DFT results

Ta12Pt2AgAl [P2/m] by LAK -> mean density of states in a window of roughly ±0.4 eV centred on EF 0.832 states/eV per atom
Ta3VS10 [Pmm2], under 4 GPa by PBE+SOC -> mean density of states in a window of roughly ±0.4 eV centred on EF 0.445 states/eV per atom
SnGe3 [P-4m2], P-4m2 order by WC -> mean density of states in a window of roughly ±0.4 eV centred on EF 0.094 states/eV per atom
Hf5P5O2 [C2/m] by PBE -> mean density of states in a window of roughly ±0.4 eV centred on EF 0.202 states/eV per atom
delta-MoN [P63mc], biaxial ε∥ = +2%, (0001) plane by PW91 (remark: doubtful: the average over energy may be far from the value at the Fermi level itself, and can even change the other way) -> mean density of states in a window of roughly ±0.4 eV centred on EF 0.396 states/eV per atom
Nb3ZrO8 [Cmmm], biaxial ε∥ = +1.2%, (010) plane by PBEsol (remark: doubtful: the average over energy may be far from the value at the Fermi level itself, and can even change the other way) -> mean density of states in a window of roughly ±0.4 eV centred on EF 0.824 states/eV per atom
PbSiCSn [P3m1] by rev-vdW-DF2 -> mean density of states in a window of roughly ±0.4 eV centred on EF 0.333 states/eV per atom
CrTiNbN3 [P-3m1], uniaxial strain ε = +1.2% along [0001] by rSCAN -> mean density of states in a window of roughly ±0.4 eV centred on EF 0.399 states/eV per atom, spin polarisation in the vicinity of the Fermi level 0.40 %, maximum local spin moment 2.565 Bohr magnetons
SbNb2AsO10 [Pm], on the lattice of SbNb2VO10 by r2SCAN (remark: doubtful) -> mean density of states in a window of roughly ±0.4 eV centred on EF 0.056 states/eV per atom
ZrTi4Nb3N8 [R3m] by r2SCAN -> mean density of states in a window of roughly ±0.4 eV centred on EF 0.402 states/eV per atom
LiZr4N4Cl4 [R-3m], biaxial ε∥ = +1.5%, (0001) plane by PBE+D3(BJ) -> mean density of states in a window of roughly ±0.4 eV centred on EF 0.148 states/eV per atom, strain energy Es 5.494 meV/atom, avg. in-plane stress (+ = tension) 3.576 GPa
Ag5CuSn6 [P-3m1], biaxially strained by -1.5% in the (0001) plane, cell otherwise fixed by LDA -> mean density of states in a window of roughly ±0.4 eV centred on EF 0.327 states/eV per atom, avg. in-plane stress (+ = tension) -3.242 GPa
V2O5 [Pmm2] by PBEsol -> mean density of states in a window of roughly ±0.4 eV centred on EF 0.162 states/eV per atom
TaNbSSe3 [P3m1], biaxial ε∥ = -1.5%, (0001) plane by PBE+D3(BJ) (remark: doubtful) -> mean density of states in a window of roughly ±0.4 eV centred on EF 0.670 states/eV per atom
Nb8As3P5 [Cm], +3% biaxial strain in the (001) plane by PBE (remark: doubtful: the average over energy may be far from the value at the Fermi level itself, and can even change the other way) -> mean density of states in a window of roughly ±0.4 eV centred on EF 0.319 states/eV per atom
VRu2IrO8 [Imm2], under 10 GPa by r2SCAN -> mean density of states in a window of roughly ±0.4 eV centred on EF 0.453 states/eV per atom
Ta8C5 [R-3m] by r2SCAN -> mean density of states in a window of roughly ±0.4 eV centred on EF 0.420 states/eV per atom
Sn4S2Se3Te3 [P3m1], at the lattice parameters of Pt4S2Se3Te3 by r2SCAN+D3(BJ) -> mean density of states in a window of roughly ±0.4 eV centred on EF 0.270 states/eV per atom
Pt3NiSi4 [Cmc21] by PW91 -> mean density of states in a window of roughly ±0.4 eV centred on EF 0.258 states/eV per atom
PMnO3 [P4mm] by PBE (remark: not the ground state; doubtful) -> mean density of states in a window of roughly ±0.4 eV centred on EF 0.647 states/eV per atom
Ti5HfCN5 [Cm], uniaxial strain ε = -0.5% along [100] by BLYP -> mean density of states in a window of roughly ±0.4 eV centred on EF 0.372 states/eV per atom
Ta5CrC3N3 [Imm2] by AM05 -> mean density of states in a window of roughly ±0.4 eV centred on EF 0.284 states/eV per atom
CrTiCAs [R3m] by PBEsol -> mean density of states in a window of roughly ±0.4 eV centred on EF 0.767 states/eV per atom
Nb2CN [Imma] by LDA -> mean density of states in a window of roughly ±0.4 eV centred on EF 0.369 states/eV per atom